| formula | space group | method | result |
|---|---|---|---|
| intermetallic BaRhBi2 | No. 63 | r²SCAN+rVV10 | Bader volume averaged over Ba sites 28.5 Å³; Bader volume averaged over Rh sites 23.2 Å³; Bader volume averaged over Bi sites 33.2 Å³ |
| cesium ytterbium indium telluride CsYbInTe3 | No. 63 | r²SCAN+rVV10 | Bader volume averaged over Cs sites 40.2 Å³; Bader volume averaged over Yb sites 17.9 Å³; Bader volume averaged over In sites 23.2 Å³; Bader volume averaged over Te sites 49.4 Å³ |